Calculated properties

With HSE06 ΔSCF on r²SCAN+rVV10 geometries, we obtain for a C atom (in C7H11NZr; bonded to H, 2 C and Zr; one of 5 alike) of the adsorbed product of the step O-H* + O-Zr(C5H5)(NMe2)2* → (O)2Zr(C5H5)(NMe2)* + HNMe2 (earlier: ZrCp(NMe2)3 binds at O-H and loses NMe2 as HNMe2) on amorphous SiO2 with 4.1 OH groups/nm² (θ = 0.69 nm⁻²) (remark: not checked against measurements; one small patch, and a learned potential made the glass; the surface is metastable, as it has a lower form; the product may have lower forms) a core-level C 1s binding-energy shift (relative to C bonded to H, 2 C and Zr in gaseous ZrCp(NMe2)3) of 0.84 eV.